DFT results

Compound, Symmetry, Theory, Energy gain of the FM state over the most stable alternative spin configuration [meV per magnetic atom]
MgCr3S4, "C2/c, no. 15", DFT (r2SCAN), -66
Cr6Ga3CN2, P63/mcm, DFT (r2SCAN), -149